Calculated properties

cubic InRhEr4 in F-43m by DFT (r2SCAN) => bulk modulus 70 GPa
orthorhombic RhVNb2 in Ama2 by DFT (r2SCAN) => bulk modulus 216 GPa